- am-InGaZnO$_4$, In atom (bonded to 5 O; to 6 O without the defect; 3.76 Å from the defect) at interstitial H (charge +1; as a hydroxyl; nearest metals Ga at 2.4 Å, In at 2.6 Å, Ga at 2.8 Å, Ga at 2.9 Å and Zn at 3.0 Å): LAK on r2SCAN geometries (remark: such values missed their lab check, which had only other elements; a learned potential made the glass; includes a lasting rearrangement of the glass) nuclear quadrupole interaction constant C_Q(¹¹⁵In) 144 MHz
- O-site N near the a-HfO$_2$/a-In$_3$GaZn$_2$O$_8$ interface, distance from interface 1 into the amorphous In$_3$GaZn$_2$O$_8$: 6.4 Å: DFT (r2SCAN) (remark: one site in one model; one charge is only metastable; the glass itself may hold the carrier; includes a wider rearrangement of the stack; the same calculation in HSE06 missed its lab check) (+2/+1) charge transition level above the a-In$_3$GaZn$_2$O$_8$ VBM 1.44 eV
- gaseous CoF(OH), name: fluoro(hydroxo)cobalt: PBE0-D3(BJ)//ωB97X-D3(BJ) (remark: not checked against measurements) ionization energy (adiabatic) 9.92 eV, vertical electron affinity (VEA) 1.50 eV, adiabatic electron affinity EA_ad 1.58 eV, vertical electron detachment energy of the anion 1.72 eV
- CH$_3$NH$_2$/θ-CuAl$_2$(001) (Al-terminated): optB88-vdW//rev-vdW-DF2 (remark: the same calculation in rev-vdW-DF2 missed its lab check) adsorption energy E$_{ads}$ (negative = bound) -1.14 eV, formation energy relative to CH$_4$(g), NH$_3$(g) and H$_2$(g) -0.11 eV
- dimolybdenum nitride (Mo$_2$N) [I4$_1$/amd, no. 141], vacancy-assisted titanium migration, substitutional on the Mo site, paired with a Mo vacancy, chemical potentials limited by the elemental phases or spontaneous vacancy formation, competing compounds neglected: optB86b-vdW on r2SCAN geometries (remark: the same calculation in r2SCAN missed its lab check; the host's order may not be its lowest; the perfect host can distort, which makes this less sure; may not be converged with the cell's size; a lower path may be missing; diffusion in real samples may be far faster) E$_a$ for diffusion, equilibrium c$_v$, Mo-rich 3.20 eV, E$_a$ for diffusion, equilibrium c$_v$, N-rich 2.95 eV
- F_i in a-In-Zn-O (In:Zn = 1:5), Q = -1, fluoride ion, CN = 3, r(Zn–F) = 2.07/2.10/2.31 Å: DFT (r2SCAN) (remark: a learned potential made the glass) highest harmonic vibrational frequency of the defect atoms (host fixed) 358 cm^-1, q$_{Bader}$ of that F -0.81 e
- H/Si(100)-(2×1) at one H per dimer atom, reaction Mo(CO)6 → Mo(CO)5* + CO, slab cell with a surface area of 1.18 nm²: rev-vdW-DF2//r2SCAN+rVV10 (remark: not checked against measurements) reaction energy from the separated reactants to the adsorbed products 0.38 eV, overall reaction energy, separated reactants to separated products 0.57 eV, ΔE$_{des}$ (gaseous product) 0.19 eV
- NO adsorbed on the Si-terminated (112) surface of tetragonal WSi$_2$: RPBE//rev-vdW-DF2 (remark: the same calculation in rev-vdW-DF2 missed its lab check on binding energies; the surface itself rearranges) free energy of adsorption with harmonic vibrational contributions at 200 °C and 10 Pa -0.58 eV, free energy of adsorption with harmonic vibrational contributions at 300 °C and 10 Pa -0.32 eV, free energy of adsorption with harmonic vibrational contributions at 400 °C and 10 Pa -0.06 eV
- Al [Fm-3m], Ga on Al's site at the top of the slip by 1/6[11-2] on (111): DFT (r2SCAN) d$_{NN}$(Ga), site closest to fault plane 2.788 angstrom, Ga nearest-neighbour distance far from the fault plane 2.834 angstrom, defect relaxation volume away from the fault, in the bulk-like region 0.8 Å³
- β-gallium oxide [C2/m, no. 12], oxygen vacancies, O_3c site (2 oct. Ga nearest neighbors), charge +2 e, w/o free-carrier scattering, directional avg.: HSE06 (partly with r2SCAN force constants) + T-matrix and Boltzmann transport (remark: the same calculation in r2SCAN missed its lab check on dopants that give free carriers; the defect's scattering is probably a little low; a lower structure may have been missed; this charge state may not be the stable one) phonon thermal conductivity at 300 K and a defect density of 1 × 10¹⁷ cm⁻³ 16.2 W/m-K, phonon heat conductivity for 1 × 10¹⁸ defects per cubic centimetre at 300 K 16.1 W/m-K, phonon thermal conductivity at 300 K and a defect density of 1 × 10¹⁹ cm⁻³ 15.4 W/m-K, k$_{ph}$ (300 K, defect conc. 1e20 cm⁻³) 11.6 W/m-K, phononic thermal conductivity at 300 K with 1 × 10²¹ defects per cubic centimetre 5.64 W/m-K
- PdSi [Pnma], Pd vacancy: RPBE + dilute-defect thermodynamics with r2SCAN vibrations (remark: the same calculation in r2SCAN missed its lab check on diffusion in compounds) base-10 logarithm of the equilibrium number of defects per lattice site at 400 °C in the stoichiometric compound -6.0, log10 of the equilibrium defect site fraction (per lattice site) at 400 °C, 0.2 at.% Pd excess -9.6, log10 of the equilibrium defect site fraction (per lattice site) at 400 °C, 0.2 at.% Si excess -3.3
- α-cristobalite SiO$_2$(101) with a single-silanol density of 4.9 nm⁻², band of the O-H stretch of weakly hydrogen-bonded OH bonded to Si (one mode per cell) at the reacting site after the step O-H* + SiMe2(NMe2)2 → O-SiMe2(NMe2)* + HNMe2, A$_{cell}$ = 1.6 nm²: DFT-PBEsol (remark: the product may have lower forms) mean length of the bonds involved in the stretch 0.982 angstrom